r2SCAN predicts that Ca3Pd3Cu intermetallic (Cmcm, No. 63) has a Pd–Cu nearest-neighbor distance of 2.54 Å, a Pd–Pd nearest-neighbor distance of 2.71 Å and a Ca–Pd nearest-neighbor distance of 2.94 Å.
r2SCAN predicts that PrP5O14 (P21/c, No. 14) has a P–O nearest-neighbor distance of 1.46 Å and a Pr–O nearest-neighbor distance of 2.43 Å.
r2SCAN predicts that EuCm3(PO4)4 (Cm, No. 8) has a P–O nearest-neighbor distance of 1.54 Å, a shortest Cm–O bond length of 2.38 Å and a Eu–O nearest-neighbor distance of 2.38 Å.
r2SCAN predicts that Ta3O8 (Pmma) has a Ta–O nearest-neighbor distance of 1.90 Å.
r2SCAN gives HfCo2Al5 intermetallic (I4/mmm, No. 139) a Co–Al nearest-neighbor distance of 2.37 Å and a Hf–Al nearest-neighbor distance of 2.79 Å.
r2SCAN predicts that Sc2MgPt4Ga intermetallic (P4/mmm, No. 123) has a Pt–Ga nearest-neighbor distance of 2.77 Å, a Sc–Pt nearest-neighbor distance of 2.77 Å and a Mg–Pt nearest-neighbor distance of 2.78 Å.
r2SCAN predicts that Cu5AuGe (Cmmm) has a Cu–Cu nearest-neighbor distance of 2.52 Å, a Cu–Ge nearest-neighbor distance of 2.52 Å and a Cu–Au nearest-neighbor distance of 2.61 Å.
r²SCAN+rVV10 predicts that C6H10N20O6 (P-1, No. 2) has a H–N nearest-neighbor distance of 1.01 Å, an O–N nearest-neighbor distance of 1.22 Å, a C–N nearest-neighbor distance of 1.31 Å and a N–N nearest-neighbor distance of 1.31 Å.
r2SCAN gives Y2Mg3Ru2 (C2/m) a Ru–Ru nearest-neighbor distance of 2.39 Å, a Mg–Ru nearest-neighbor distance of 2.71 Å and an Y–Ru nearest-neighbor distance of 2.96 Å.
r2SCAN gives La3IrPt2Zn3 intermetallic (P-62m, No. 189) an Ir–Zn nearest-neighbor distance of 2.64 Å, a Pt–Zn nearest-neighbor distance of 2.95 Å and a La–Ir nearest-neighbor distance of 3.02 Å.
r2SCAN predicts that ZrTiNi2Sn2 (Pm) has a Ni–Sn nearest-neighbor distance of 2.53 Å, a Ti–Ni nearest-neighbor distance of 2.55 Å and a Zr–Ni nearest-neighbor distance of 2.60 Å.
r2SCAN predicts that Fe2Co4Ge2C (I4/mmm) has a Co–C nearest-neighbor distance of 1.89 Å, a Fe–C nearest-neighbor distance of 1.95 Å and a Co–Ge nearest-neighbor distance of 2.56 Å.
r²SCAN+U+rVV10 predicts that Tl2Fe(CO3)2 (C2/m, No. 12) has a C–O nearest-neighbor distance of 1.28 Å, a Fe–O nearest-neighbor distance of 2.08 Å and a Tl–O nearest-neighbor distance of 2.82 Å.
r2SCAN predicts that ScZr3Fe intermetallic (Pnma, No. 62) has a Zr–Fe nearest-neighbor distance of 2.59 Å, a Sc–Fe nearest-neighbor distance of 2.67 Å and a Sc–Zr nearest-neighbor distance of 3.12 Å.
r²SCAN+rVV10 gives C14H11BrN2O4 (P-1, No. 2) a H–N nearest-neighbor distance of 1.01 Å, a C–H nearest-neighbor distance of 1.08 Å, an O–N nearest-neighbor distance of 1.22 Å, a C–O nearest-neighbor distance of 1.23 Å, a C–C nearest-neighbor distance of 1.39 Å and a C–Br nearest-neighbor distance of 1.89 Å.
r2SCAN predicts that NaP4N7 (Pmn21) has a P–N nearest-neighbor distance of 1.58 Å and a Na–N nearest-neighbor distance of 2.42 Å.